First-principles data

PW91 gives CO2 (Fm-3m) a density of electronic states g(E) within roughly 0.2 eV on either side of the Fermi level of 0.734 states/eV per atom, a mean carrier speed at the Fermi energy of 3.755 10⁵ m/s and a structural energy difference relative to the P41212 form of 2971 meV/atom. r²SCAN predicts that ordered Sb0.5P1.5Ga (I-4m2) has a density of electronic states g(E) within roughly 0.2 eV on either side of the Fermi level of 0.355 states/eV per atom.